DFT results

crystal  theory  length of the breaking Cu-C bond in the transition state [angstrom]  absolute value of the transition-state imaginary frequency, frozen slab [cm⁻¹]  net Bader charge on the adsorbate in the activated complex [e]  ZPE difference between transition state and initial state [eV]
reaction Cu(cyclo[CCHCHCHCH])* → Cu* + cyclo[CCHCHCHCH]* on Al/Cu-terminated θ-CuAl2(101)  rev-vdW-DF2  2.81  55  -2.08  -0.04